Calculated properties

hexagonal InN, As substituting for N (AsN), isotropic average, with 1e20 neutral defects per cm³ by PBEsol (partly with r2SCAN force constants) + T-matrix and Boltzmann transport (remark: the same calculation in r2SCAN missed its lab check; the host's gap nearly or wholly closes in this functional) -> thermal conductivity (lattice part, 200 K) 73.9 W/m·K, thermal conductivity (lattice part, 400 K) 41.7 W/m·K, thermal conductivity (lattice part, 600 K) 29.0 W/m·K
GaInO₄Zn in R3m, Co substituting for Zn (CoZn), ordered host, defect charge +1, spin moment 4 μ_B per defect, carrier scattering of phonons omitted, defect density 1E20/cm³, direction-averaged by HSE06 (partly with r2SCAN force constants) + T-matrix and Boltzmann transport (remark: the same calculation in r2SCAN missed its lab check on dopants that give free carriers; the defect's scattering is probably a little low; leaves out scattering by the defect's spin or reorientation; the change in the bonds probably reaches beyond the atoms calculated; the real, disordered material conducts heat much less well) -> thermal conductivity (lattice part, 200 K) 37.5 W/m·K, thermal conductivity (lattice part, 400 K) 16.0 W/m·K, thermal conductivity (lattice part, 600 K) 10.2 W/m·K